DFT results

compound  symmetry  system  method  result
AlN2Sc  P-4m2, tetragonal  under biaxial strain of -1% in the (001) plane  DFT-PBEsol  Voigt–Reuss–Hill shear modulus 55.32 GPa; polycrystalline Young's modulus (Hill) 150.1 GPa; C11 306.9 GPa; C12 63.89 GPa; C13 145.4 GPa
AgCuTi2  P3m1, trigonal  -  EAM (force field)  Voigt–Reuss–Hill shear modulus 33.75 GPa; polycrystalline Young's modulus (Hill) 91.45 GPa; C11 148.1 GPa; C12 93.14 GPa; C13 70.47 GPa; C33 181.5 GPa